monoclinic SeTe7W4 [Pm, #6] | vdW-DF-cx (remark: doubtful: it includes the strain energy of another functional's geometry) | ΔHf 0.0 eV/atom
W3Mo3Pt2 [P-4m2], +1.2% biaxial strain in the (001) plane | optPBE-vdW | average volume per atom 16 Å³ per atom